Computed values

Y3InO6 in P1, (001) facet / r2SCAN meta-GGA (remark: may be polar) / surface energy σ 1.4 J/m²
V2Cr3Si3 in Ibam, (411) facet / r2SCAN meta-GGA / surface energy σ 2.1 J/m²